Task: estimate the PBEsol result for Si substituting for Al in CdAl2S4 in I41/amd (1 in 8).
Answer: substitution energy 2.40 eV

Q: What does PBEsol give for a copper atom occupying a cadmium lattice site (CuCd) in zinc-blende cadmium selenide (1 out of 16)?
A: The substitution energy is 1.40 eV.

Q: What does MACE-MPA-0 (machine-learned potential) give for an antimony atom occupying a sulfur lattice site (SbS) in mercuric sulfide in P3₂21, no. 154 (1 out of 12)?
A: The substitution energy is 0.82 eV.

Q: What does r2SCAN give for a tin atom occupying an antimony lattice site (SnSb) in La₃Si₃Sb in P-6m2, no. 187 (1 out of 4) (remark: doubtful: it includes the strain energy of another functional's geometry)?
A: The substitution energy is 0.24 eV.

Q: What does PET-MAD-S 1.6 (machine-learned potential) give for a mercury atom occupying an aluminum lattice site (HgAl) in B2 nickel monoaluminide in Pm-3m, no. 221 (1 out of 16)?
A: The substitution energy is 2.11 eV.

Task: estimate the r2SCAN result for a niobium atom occupying a titanium lattice site (NbTi) in ordered Hf₀.₅Ti₀.₅O₂ in P2₁2₁2, no. 18 (1 out of 4) (remark: doubtful).
Answer: substitution energy 1.65 eV

Task: estimate the PBEsol result for phosphorus on a lattice site (PC) in a sheet of carbon (1 out of 32) (remark: doubtful).
Answer: substitution energy 2.86 eV

Q: What does r2SCAN give for a bismuth atom occupying a silicon lattice site (BiSi) in kesterite copper zinc silicon selenide (1 out of 4) (remark: doubtful: it includes the strain energy of another functional's geometry)?
A: The substitution energy is 1.54 eV.

Q: What does PBE give for a zirconium atom occupying a hafnium lattice site (ZrHf) (4-fold site) in ordered Hf₀.₇₅Ti₀.₂₅O₂ in Fmm2, no. 42 (1 out of 6) (remark: doubtful: it includes the strain energy of another functional's geometry)?
A: The substitution energy is -0.08 eV.

Task: estimate the LDA result for Bi substituting for Sn in Sn2STe in R-3m (1 in 14).
Answer: substitution energy 0.71 eV

Q: What does MACE-MPA-0+D3(BJ) (machine-learned potential) give for an iodine atom occupying a sulfur lattice site (IS) in 1T-hafnium disulphide (-3% biaxial strain in the (0001) plane, 1/18 doping)?
A: The substitution energy is 0.53 eV.

Task: estimate the PBE result for a copper atom occupying a zinc lattice site (CuZn) (next to 1 Se and 3 Te) in ordered Cd₀.₅Zn₀.₅Se₀.₅Te₀.₅ in P1, no. 1 (1 out of 6) (remark: doubtful: it includes the strain energy of another functional's geometry).
Answer: substitution energy 1.10 eV

Task: estimate the PBEsol result for Cs substituting for Ba in ThCr2Si2-type BaPd2As2 in I4/mmm (1 in 5).
Answer: substitution energy 2.47 eV

Task: estimate the vdW-DF-C09 result for Cd substituting for V in VAl3O6 in R3 (1 in 4) (remark: doubtful: it includes the strain energy of another functional's geometry).
Answer: substitution energy 2.65 eV

Q: What does r2SCAN give for an iridium atom occupying a platinum lattice site (IrPt) in fluorite-type PtIn₂ (1 out of 8)?
A: The substitution energy is 0.90 eV.

Task: estimate the PET-OMAD-S (machine-learned potential) result for Hf substituting for Ta in theta-TaN in P-6m2 (1 in 18).
Answer: substitution energy -0.59 eV